Sc on the Lu site (Sc(Lu)) in cubic Lu₃Au₃Sb₄ [I-43d] (1 in 12) was studied in r2SCAN+SOC (remark: doubtful: it includes the strain energy of another functional's geometry), where its substitutional energy equals 0.35 eV.

Within r²SCAN, a (110) slab of Ba₂MgAu (about 8 Å thick (on the ordered crystal's own axes), with Ag for the outermost Au) is found to have an electron work function of 2.38 eV.

Within HSE06, rhombohedral Sc₈AsP₃Se₄ [R-3m] is found to have a ΔHf of -1.81 eV per atom.

Within PBEsol, orthorhombic LaRuIrAsP [C222₁] is found to have a calculated electronic band gap of 0.00 eV.

Rh2WO6 [P42/mnm] was studied in PBEsol, where its mean atomic volume equals 10.6 Å^3/atom.

Within PBEsol, In on the Al site (In(Al)) (site 1 of 4) in rhombohedral AgAl₇ [R-3m] (1 in 28) is found to have a DOS near EF (about ±0.4 eV) of 0.364 states/eV per atom.

Within HSE06+D3, monoclinic Bi₃SbS₂Se₂Te₂ [Pm] is found to have a calculated density of 6.798 g/cm^3, a ⟨dNN⟩ of 2.821 Å, a lattice parameter a of 7.150 Å, a lattice parameter b of 4.125 Å, a c lattice constant of 10.53 Å and a β (conventional cell) of 105.4 °.

Within HSE06, cubic HfNiGe (1 1 0) [F-43m] (12.3 Å film) is found to have a calculated direct band gap of 0.639 eV.

rhombohedral MoPd₂ (0001) [R-3m] (13.4 Å film) was studied in MEAM (force field), where its surface formation energy equals 1.11 J/m2.

Within PBEsol, tetragonal MgZrSb (0 0 1) [P4/nmm] (14.7 Å film) is found to have an electron work function of 3.78 eV.

Within r2SCAN+D3(BJ), an isolated sheet of tetragonal Ta₅Te₂ [I4/mmm] (1 layer) is found to have a DOS near EF (about ±0.2 eV) of 0.598 states/eV per atom.

Within PET-OMat-S (machine-learned potential), orthorhombic Fe₂Pd₆Cu (1 0 0) [Fmmm] (3.9 Å film) is found to have a surface formation energy of 1.61 J/m2.

An isolated sheet of monoclinic WO₂Cl₂ [Cc] (2 layers) was studied in MGGAC, where its ionization energy equals 8.75 eV.

Within optPBE-vdW, beta-PbO₂ (0 0 1) [P4₂/mnm] (8.5 Å film) (remark: doubtful) is found to have an electron work function of 6.67 eV.

A neutral Li antisite on the Ti site (Li(Ti)) (6-fold site) in rhombohedral LiFeTi₂O₆ [R3] (40-atom cell) was studied in OFR2 (remark: not the ground state), where its M_tot per cell equals 17 μB and its highest spin moment of any atom equals 3.701 μB.

In on the Mg site (In(Mg)) in tetragonal MgLaY [I4mm] (1 in 9) was studied in r2SCAN-L, where its DOS near EF (about ±0.4 eV) equals 1.276 states/eV per atom.